| Formula | Symmetry | Method | Remark | Result | expt. |
|---|---|---|---|---|---|
| monoclinic In2AlHTe4 | Cm | HSE | - | calculated minimum direct band gap 1.56 eV | - |
| monoclinic CeTi2O6 | C2/c | HSE | - | calculated minimum direct band gap 3.22 eV | CeTi2O6 (C2/m): band gap = 2.7 eV |
| CsAgNd2Te4 | Cmcm | GGA-PBE | 4f levels left out | calculated minimum direct band gap 1.01 eV | - |
| orthorhombic nitrate radical | Cmme | HSE | - | calculated minimum direct band gap 2.89 eV | - |
| CsAu3O2 | Cmcm | r²SCAN+rVV10 | - | calculated minimum direct band gap 2.14 eV | - |
| CsInTe3 | P21/c | HSE | - | calculated minimum direct band gap 1.96 eV | - |
| LiCoO2 | P-1 | HSE | - | calculated minimum direct band gap 1.85 eV | - |
| SrV2O4 | C2/m | GGA-PBE | - | calculated minimum direct band gap 0.41 eV | - |
| Li4Pd5O12 | C2/c | PBE0 | - | calculated minimum direct band gap 3.37 eV; density ρ 5.58 g/cm3 | - |
| tetragonal RbNa2FeO2 | I4/mmm | r²SCAN | - | calculated minimum direct band gap 1.92 eV | - |
| K2MgSiSe4 | I-42m | HSE | - | calculated minimum direct band gap 3.71 eV | - |
| tetragonal Sr5Ni2O4Cl6 | I4/mmm | r²SCAN | - | calculated minimum direct band gap 1.42 eV | - |
| rhombohedral Cs2CuInCl6 | R-3m | HSE | - | calculated minimum direct band gap 1.85 eV | - |
| monoclinic CeOF2 | P2_1/c | r²SCAN | - | calculated minimum direct band gap 1.80 eV | - |
| NH4PBr4 | C2/m | r²SCAN+D4 | - | calculated minimum direct band gap 3.58 eV | - |
| orthorhombic platinum disulphide | Pbca | r²SCAN+D4 | - | calculated minimum direct band gap 1.51 eV | - |
| monoclinic Ac2BeO4 | C2/m | HSE | - | calculated minimum direct band gap 5.24 eV; density ρ 8.89 g/cm3; ΔE vs. competing phases 106 meV atom⁻¹ | - |
| orthorhombic barium zirconium selenide | Cmcm | HSE | - | calculated minimum direct band gap 1.30 eV | - |
| monoclinic BaLu(BO3)(CO3) | P2_1/m | GGA-PBE | - | calculated minimum direct band gap 4.70 eV | - |
| KCuS | Pnma | HSE | - | calculated minimum direct band gap 2.97 eV | - |
| CuB6S3 | F4132 | r²SCANh | - | calculated minimum direct band gap 1.94 eV; density ρ 2.84 g/cm3 | - |
| cubic K3TaTe4 | I-43m | HSE | - | calculated minimum direct band gap 1.91 eV | - |
| Rb2PtTe2 | Immm | r²SCAN | - | calculated minimum direct band gap 1.64 eV | - |
| CuCoF6 | R-3 | HSE | - | calculated minimum direct band gap 2.71 eV | - |
| monoclinic NaYCdO3 | C2/m | HSE | - | calculated minimum direct band gap 3.75 eV | - |
| rhombohedral MnMo2O7 | R-3 | r²SCAN | - | calculated minimum direct band gap 1.74 eV | - |
| cubic perchlorate of potash | F-43m | HSE | - | calculated minimum direct band gap 7.14 eV | KClO4 (Pnma): band gap = 6.0 eV (approximate value) |
| Cs2ThI3Cl3 | P31m | HSE | - | calculated minimum direct band gap 4.88 eV | - |
| triclinic Co4O3(AsO4)2 | P-1 | r²SCAN+U | - | calculated minimum direct band gap 1.94 eV | - |
| trigonal ordered AgI0.5Br0.5 | P3m1 | HSE | - | calculated minimum direct band gap 2.25 eV | - |
| rhombohedral Pb2Sn3Te5 | R-3m | HSE | - | calculated minimum direct band gap 0.61 eV | - |
| tetragonal sodium perchlorate | I4_1/a | HSE | - | calculated minimum direct band gap 7.62 eV; density ρ 2.54 g/cm3 | NaClO4 (orthorhombic, Cmcm): density = 2.5 g/cm³ (single crystal) |